crystal	space group	system	functional	result
InSr3Zn	Cmcm, no. 63	-	r²SCAN	density 4.05 g cm⁻³; E_hull (compound itself excluded from the hull) 40 meV per atom; cohesive energy 2.16 eV/atom; N(EF) 0.69 per eV per atom
SrNb4O6	P4/mmm	-	r²SCAN	net magnetic moment μ 0.00 μ_B/atom
Ag2FeSnTe4	I-42m	temperature: 300	Boltzmann equation in PET-OMat, on a structure that the potential relaxed and DFT didn't	average lattice thermal conductivity at 300 K from the Boltzmann transport equation with a machine-learned potential 1.98 W/(m·K); κph at 300 K along the most thermally conductive direction, from the BTE using a machine learning potential (MLP) 2.04 W/(m·K); lattice contribution to the thermal conductivity at 300 K, minimized over direction (Boltzmann equation, ML interatomic potential) 1.87 W/(m·K); MLIP-based Boltzmann-transport lattice thermal conductivity anisotropy (highest/lowest direction) at 300 K 1.09; MLIP-BTE average κ_lat at 300 K with no isotope scattering 2.00 W/(m·K); average phonon linewidth as a percentage of frequency at 300 K from a BTE calculation with a machine learning potential (MLP) 3.36 %
F6MnSn	R-3, no. 148	temperature: 300	r²SCAN	four-phonon contribution to the total scattering rate of heat-carrying phonons at 300 K (BTE, r2SCAN) 19.3 %; mean free path above which phonons carry half of the heat at 300 K (Boltzmann transport, r²SCAN) 11.0 nm